Simulation summary

Task: estimate the HSE06 hybrid DFT result for antisite Si on the Hf sublattice paired with La incorporated on the Hf sublattice (Si_Hf–La_Hf) in hafnon (HfSiO4) (ground-state structure at each charge state q) (remark: the pair may not be bound; not checked against measurements).
Answer: lowest principal elastic dipole moment at charge -3 and EF = Ev (positive sign: defect expands the lattice) 39.0 eV, median eigenvalue of Pij for q = -3 and EF = Ev (positive = lattice expansion) 42.8 eV and largest eigenvalue of the defect force-dipole tensor at charge -3, with the Fermi level at the valence band edge (positive when the defect expands the lattice) 47.2 eV

Task: estimate the HSE06 hybrid DFT result for S on Si's site next to interstitial O in diamond cubic Si in Fd-3m (in its lowest form at each charge).
Answer: lowest principal elastic dipole moment at charge +1 and EF = Ev (positive sign: defect expands the lattice) -0.3 eV, median eigenvalue of Pij for q = +1 and EF = Ev (positive = lattice expansion) 6.9 eV and largest eigenvalue of the defect force-dipole tensor at charge +1, with the Fermi level at the valence band edge (positive when the defect expands the lattice) 17.5 eV

Q: What does r2SCAN meta-GGA give for Ni incorporated on the Al sublattice (Ni_Al) in rhombohedral LaAlO3 in R-3c (ground-state structure at each charge state q) (remark: rough, as the host's stress is far from linear; the supercell may bias an open shell's anisotropy; not checked against measurements)?
A: The P_min (q = 0), lowest principal value of the elastic dipole tensor Pij (P > 0 for expansion) is 1.0 eV, the median of the three elastic dipole tensor eigenvalues for the defect with charge 0 (positive when the crystal tends to expand) is 2.5 eV and the highest principal component of the elastic dipole tensor, P_max (charge state 0, positive for expansion of the host) is 5.5 eV.

Q: What does HSE06 hybrid DFT give for Nb on Zr's site next to interstitial O in monoclinic ZrO2 in P21/c (in its lowest form at each charge) (remark: the supercell may bias an open shell's anisotropy; not checked against measurements)?
A: The lowest principal elastic dipole moment at charge -2 and EF = Ev (positive sign: defect expands the lattice) is -5.0 eV, the median eigenvalue of Pij for q = -2 and EF = Ev (positive = lattice expansion) is -0.1 eV and the largest eigenvalue of the defect force-dipole tensor at charge -2, with the Fermi level at the valence band edge (positive when the defect expands the lattice) is 4.0 eV.

Task: estimate the DD-r²SCAN result for vanadium incorporated on the Si sublattice paired with B incorporated on the C sublattice in 4H-SiC (ground-state structure at each charge state q) (remark: not checked against measurements).
Answer: P_min (q = 0), lowest principal value of the elastic dipole tensor Pij (P > 0 for expansion) 2.4 eV, median of the three elastic dipole tensor eigenvalues for the defect with charge 0 (positive when the crystal tends to expand) 12.3 eV and highest principal component of the elastic dipole tensor, P_max (charge state 0, positive for expansion of the host) 12.3 eV

Task: estimate the DD-r²SCAN result for Ga on Si's site next to interstitial H in α-quartz SiO2 in P3221 (in its lowest form at each charge) (remark: the pair may not be bound; not checked against measurements).
Answer: lowest principal elastic dipole moment at charge -2 and EF = Ev (positive sign: defect expands the lattice) 1.6 eV, median eigenvalue of Pij for q = -2 and EF = Ev (positive = lattice expansion) 4.8 eV and largest eigenvalue of the defect force-dipole tensor at charge -2, with the Fermi level at the valence band edge (positive when the defect expands the lattice) 7.9 eV

Q: What does r2SCAN meta-GGA give for As at an interstitial site (As_i) in C in Fd-3m (in the lowest-energy configuration along its migration path) (remark: a rival form or path lies close; this method missed its lab check)?
A: The lowest principal elastic dipole moment at charge -1 and EF = Ev (positive sign: defect expands the lattice) is 41.8 eV, the median eigenvalue of Pij for q = -1 and EF = Ev (positive = lattice expansion) is 54.2 eV and the largest eigenvalue of the defect force-dipole tensor at charge -1, with the Fermi level at the valence band edge (positive when the defect expands the lattice) is 96.3 eV.

Q: What does DD-r²SCAN give for H at an interstitial site paired with Y incorporated on the Al sublattice (H_i–Y_Al) in α-Al2O3 in R-3c (ground-state structure at each charge state q) (remark: not checked against measurements)?
A: The lowest principal elastic dipole moment at charge -1 and EF = Ev (positive sign: defect expands the lattice) is 17.8 eV, the median eigenvalue of Pij for q = -1 and EF = Ev (positive = lattice expansion) is 38.9 eV and the largest eigenvalue of the defect force-dipole tensor at charge -1, with the Fermi level at the valence band edge (positive when the defect expands the lattice) is 38.9 eV.

Q: What does r2SCAN meta-GGA give for Sb incorporated on the Sn sublattice paired with In incorporated on the Sn sublattice (Sb_Sn–In_Sn) in tetragonal rutile SnO2 (ground-state structure at each charge state q) (remark: not checked against measurements)?
A: The P_min (q = 0), lowest principal value of the elastic dipole tensor Pij (P > 0 for expansion) is 1.3 eV, the median of the three elastic dipole tensor eigenvalues for the defect with charge 0 (positive when the crystal tends to expand) is 1.5 eV and the highest principal component of the elastic dipole tensor, P_max (charge state 0, positive for expansion of the host) is 2.2 eV.

Q: What does DD-r²SCAN give for Ti incorporated on the Hf sublattice paired with Si incorporated on the Hf sublattice (Ti_Hf–Si_Hf) in monoclinic HfO2 (ground-state structure at each charge state q) (remark: the spin is unsure; not checked against measurements)?
A: The lowest principal elastic dipole moment at charge -2 and EF = Ev (positive sign: defect expands the lattice) is -4.7 eV, the median eigenvalue of Pij for q = -2 and EF = Ev (positive = lattice expansion) is 3.9 eV and the largest eigenvalue of the defect force-dipole tensor at charge -2, with the Fermi level at the valence band edge (positive when the defect expands the lattice) is 11.6 eV.

Q: What does r2SCAN meta-GGA give for Mn incorporated on the Ga sublattice paired with Ge incorporated on the Ga sublattice (Mn_Ga–Ge_Ga) in GaN (ground-state structure at each charge state q) (remark: not checked against measurements)?
A: The lowest principal elastic dipole moment at charge +1 and EF = Ev (positive sign: defect expands the lattice) is -5.3 eV, the median eigenvalue of Pij for q = +1 and EF = Ev (positive = lattice expansion) is 3.4 eV and the largest eigenvalue of the defect force-dipole tensor at charge +1, with the Fermi level at the valence band edge (positive when the defect expands the lattice) is 4.7 eV.

Task: estimate the HSE06 hybrid DFT result for a vacancy on the Ca sublattice paired with La incorporated on the Ca sublattice (V_Ca–La_Ca) in cubic CaF2 (ground-state structure at each charge state q) (remark: the supercell may bias an open shell's anisotropy; not checked against measurements).
Answer: P_min (q = 0), lowest principal value of the elastic dipole tensor Pij (P > 0 for expansion) 6.2 eV, median of the three elastic dipole tensor eigenvalues for the defect with charge 0 (positive when the crystal tends to expand) 8.8 eV and highest principal component of the elastic dipole tensor, P_max (charge state 0, positive for expansion of the host) 10.2 eV

Task: estimate the DD-r²SCAN result for Zn on In's site next to a vacancy of O in bixbyite In2O3 in Ia-3 (in its lowest form at each charge) (remark: not checked against measurements).
Answer: lowest principal elastic dipole moment at charge +1 and EF = Ev (positive sign: defect expands the lattice) -5.3 eV, median eigenvalue of Pij for q = +1 and EF = Ev (positive = lattice expansion) -1.5 eV and largest eigenvalue of the defect force-dipole tensor at charge +1, with the Fermi level at the valence band edge (positive when the defect expands the lattice) 0.5 eV

Task: estimate the DD-r²SCAN result for Si incorporated on the Al sublattice paired with Ga incorporated on the Al sublattice (Si_Al–Ga_Al) in AlN (ground-state structure at each charge state q) (remark: not checked against measurements).
Answer: lowest principal elastic dipole moment at charge +1 and EF = Ev (positive sign: defect expands the lattice) -6.5 eV, median eigenvalue of Pij for q = +1 and EF = Ev (positive = lattice expansion) -6.2 eV and largest eigenvalue of the defect force-dipole tensor at charge +1, with the Fermi level at the valence band edge (positive when the defect expands the lattice) 4.8 eV

Task: estimate the HSE06 hybrid DFT result for P incorporated on the Si sublattice paired with Al incorporated on the Si sublattice (P_Si–Al_Si) in sinoite (Si2N2O) (ground-state structure at each charge state q) (remark: the supercell may bias an open shell's anisotropy; not checked against measurements).
Answer: lowest principal elastic dipole moment at charge +1 and EF = Ev (positive sign: defect expands the lattice) -2.6 eV, median eigenvalue of Pij for q = +1 and EF = Ev (positive = lattice expansion) -0.2 eV and largest eigenvalue of the defect force-dipole tensor at charge +1, with the Fermi level at the valence band edge (positive when the defect expands the lattice) 1.7 eV

Q: What does DFT (PBEsol) give for Mn at an interstitial site (Mn_i) in zircon-type ZrSiO4 (in the lowest-energy configuration along its migration path) (remark: the supercell may bias an open shell's anisotropy; not checked against measurements)?
A: The P_min (q = 0), lowest principal value of the elastic dipole tensor Pij (P > 0 for expansion) is 9.9 eV, the median of the three elastic dipole tensor eigenvalues for the defect with charge 0 (positive when the crystal tends to expand) is 12.7 eV and the highest principal component of the elastic dipole tensor, P_max (charge state 0, positive for expansion of the host) is 17.5 eV.